As measured, Ca2Nb2O7 (phase not stated) has a band gap of 4.3 eV (powder). With BEEF-vdW, we obtain for Ca2Nb2O7 (space group Fd-3m) a theoretical largest energy gap near the Fermi level of 1.627 eV and a theoretical gap between the highest occupied and lowest unoccupied levels of 1.627 eV.
With HSE12s, we obtain for a neutral copper interstitial in magnesium scandium manganese sulfide (Mg2Sc3MnS8) (space group R-3m) (28-atom supercell) a cell spin magnetic moment of 9 Bohr magnetons and a maximum atom-resolved spin moment of 4.404 Bohr magnetons.
Calculations on a neutral oxygen monovacancy (site 1 of 4) in ScInGe2O7 (space group C2) (33-atom cell, chemical potentials of the pure elements) with r2SCAN+rVV10 yield an energy of formation of 3.90 eV.
With SCAN+rVV10, we obtain for the (100) CdHg2STe2 surface (space group Imm2) (film thickness 6.7 Å) a valence band maximum below the vacuum level of 5.20 eV.